Computed values

## Pd₅Al₂ (space group No. 15), (001) slab, 10.7 Å thick film
PET-MAD-S 1.6 (machine-learned potential) results
γ_surf: 1.70 J m⁻²

## TaSi₂C₃ (space group No. 119), (100) slab, 7.9 Å thick film
MS1 results
remark: doubtful: it includes the strain energy of another functional's geometry
γ_surf: 1.89 J m⁻²

## LiTaCoGa (space group No. 216), (110) slab, 8.3 Å thick film
r2SCAN meta-GGA results
γ_surf: 2.19 J m⁻²

## ordered Ba₀.₅Sr₀.₅Au₂ (space group No. 191), (112̄0) slab, 4.8 Å thick film
HSE06 hybrid DFT results
remark: doubtful: it includes the strain energy of another functional's geometry
γ_surf: 0.71 J m⁻²